Formula; System; Functional; Remark; Result
B3 aluminium antimonide; point defect S_Sb, charge +1, no free-carrier scattering, 1e20 defects/cm³; r2SCAN + T-matrix and Boltzmann transport; "this method missed its lab check on dopants that give free carriers; the defect's scattering is probably a little low"; "average inverse relaxation time for phonon-defect scattering at 0.5 THz (force-constant change ΔK only) 0.0031 ns⁻¹; average inverse relaxation time for phonon-defect scattering at 1 THz (force-constant change ΔK only) 0.086 ns⁻¹; average inverse relaxation time for phonon-defect scattering at 1.5 THz (force-constant change ΔK only) 1.5 ns⁻¹; average inverse relaxation time for phonon-defect scattering at 2 THz (force-constant change ΔK only) 15 ns⁻¹; average inverse relaxation time for phonon-defect scattering at 3 THz (force-constant change ΔK only) 44 ns⁻¹"
corundum-type gallium sesquioxide; point defect Fe_Ga, charge +2, 3 unpaired electrons, no free-carrier scattering, 1e20 defects/cm³; r2SCAN + T-matrix and Boltzmann transport; "this method missed its lab check on dopants that give free carriers; the defect's scattering is probably a little low; leaves out scattering by the defect's spin or reorientation"; "average inverse relaxation time for phonon-defect scattering at 1.5 THz (force-constant change ΔK only) 1.5 ns⁻¹; average inverse relaxation time for phonon-defect scattering at 2 THz (force-constant change ΔK only) 5.9 ns⁻¹; average inverse relaxation time for phonon-defect scattering at 3 THz (force-constant change ΔK only) 71 ns⁻¹; average inverse relaxation time for phonon-defect scattering at 4 THz (force-constant change ΔK only) 74 ns⁻¹; average inverse relaxation time for phonon-defect scattering at 6 THz (force-constant change ΔK only) 78 ns⁻¹; average inverse relaxation time for phonon-defect scattering at 8 THz (force-constant change ΔK only) 110 ns⁻¹"